{"formula": "1T-NbS2", "xc": "DFT (r2SCAN)", "computed band gap [eV]": 0.0, "expt.": "NbS2 (2H, P63/mmc): band gap 0 eV (a metal, no gap)"}
{"formula": "LiHfIrSn", "sg": "F-43m, no. 216", "xc": "hybrid DFT (HSE06)", "computed band gap [eV]": 0.0}
{"formula": "GdIrSnH2", "sg": "P63/mmc, no. 194", "xc": "DFT (r2SCAN)", "computed band gap [eV]": 0.0}
{"formula": "TlGaSb2O8", "sg": "Imm2, no. 44", "xc": "r2SCAN+rVV10", "computed band gap [eV]": 0.7}
{"formula": "BaFe2O2S2", "sg": "Fmmm", "xc": "DFT (r2SCAN)", "computed band gap [eV]": 1.6}
{"formula": "YbLu2O4", "sg": "Fd-3m", "xc": "hybrid DFT (HSE06)", "computed band gap [eV]": 1.8}
{"formula": "WNBr3", "sg": "P21/m, no. 11", "xc": "r2SCAN+rVV10", "computed band gap [eV]": 1.5}
{"formula": "Cs2LiGdCl6", "sg": "Fm-3m", "xc": "hybrid DFT (HSE06)", "computed band gap [eV]": 6.1}